Calculated properties

crystal  system  method  kinetic energy of W along the surface normal at t = 152.23 fs [eV]  kinetic energy of W along the surface normal at t = 206.23 fs [eV]  kinetic energy of W along the surface normal at t = 272.23 fs [eV]
initially bare W(110), then modified (added O: 4.7 per nm²)  recoil ejection of W from the surface, kick along the outward normal to the W atom, which has 10 W-W and 2 W-O bonds to the surface and lies 1.15 Å below the highest atom, 0.85 nm² cell at 0 K, one trajectory after a recoil of 12.58 eV  r2SCAN molecular dynamics  1.19  0.66  0.44